Simulation summary

Hf2FeRh [P4/mmm]
functional: r²SCAN
interband ε2 (0.5 eV): 38
interband ε2 (0.75 eV): 30
interband ε2 (1 eV): 24
interband ε2 (1.25 eV): 20
interband ε2 (1.5 eV): 23
interband ε2 (2 eV): 20

Co2Mn [Cmcm]
functional: r²SCAN
interband ε2 (0.5 eV): 38
interband ε2 (0.75 eV): 32
interband ε2 (1 eV): 26
interband ε2 (1.25 eV): 27
interband ε2 (1.5 eV): 23
interband ε2 (2 eV): 21

Hf2Ru5InB2 [P4/mbm]
functional: r²SCAN
interband ε2 (3 eV): 21
interband ε2 (5 eV): 11

BiNaPb [Cmc21]
functional: r²SCAN+rVV10
interband ε2 (3 eV): 16
interband ε2 (5 eV): 4.6

Sc3YZn8 [P3m1]
functional: r²SCAN
interband ε2 (3 eV): 8.8
interband ε2 (5 eV): 12

Ca2CuZn3 [Fmmm]
functional: r²SCAN
interband ε2 (0.5 eV): 50
interband ε2 (0.75 eV): 15
interband ε2 (1 eV): 13
interband ε2 (1.25 eV): 20
interband ε2 (1.5 eV): 18
interband ε2 (2 eV): 5.6

PRh5Ti [P4/mmm]
functional: r²SCAN
interband ε2 (3 eV): 30
interband ε2 (5 eV): 8.8

CO5Ti4 [C2/m]
functional: r²SCAN+U
interband ε2 (3 eV): 2.0
interband ε2 (5 eV): 6.3